Q: What does r2SCAN+rVV10 give for the monoclinic Tl6Cd2Br3Cl7 (10-1) surface (Pm)?
A: The surface energy γ is 0.29 J m-2.

Task: estimate the r2SCAN+rVV10 result for the tetragonal Ba3SnO5 (110) surface (P4/mmm).
Answer: surface energy γ 0.95 J m-2